Computed values

Compound, Space group, Method, Surface energy [J m⁻²]
trigonal N2 Os1 Re4 Ti1(10-10) surface, "P-3m1, no. 164", r2SCAN, 2.98